Calculated properties

crystal & space group & method & result & measured \\
\hline
Pb5S2SeTe2 & I4mm & optB88-vdW & hole effective mass m_h* harmonically averaged over directions 0.343 m_0 & - \\
wurtzite CdO & - & DFT (PBEsol) & Voigt–Reuss–Hill shear modulus 16.25 GPa; aggregate Young's modulus Y (VRH) 46.30 GPa; elastic constant C11 136.7 GPa; elastic constant C12 104.9 GPa; elastic constant C13 90.58 GPa; elastic constant C33 103.6 GPa & - \\
zinc blende InP & - & PET-OMAD-S (machine-learned potential) & Voigt–Reuss–Hill shear modulus 31.61 GPa; aggregate Young's modulus Y (VRH) 81.32 GPa; elastic constant C11 90.39 GPa; elastic constant C12 49.94 GPa; elastic constant C44 42.64 GPa; Poisson's ratio (Voigt–Reuss–Hill average) 0.286 & shear modulus = 34 GPa, Young's modulus = 93.8 GPa (zincblende, isotropic polycrystal average), C11 = 102.2 GPa (single crystal, 298 K), C12 = 56.1 GPa (298 K), C44 = 46 GPa (single crystal, 298 K), Poisson's ratio = 0.36 \\
Mg4As2Se & P-6m2 & DFT (PBEsol) & hole effective mass m_h* harmonically averaged over directions 0.476 m_0 & - \\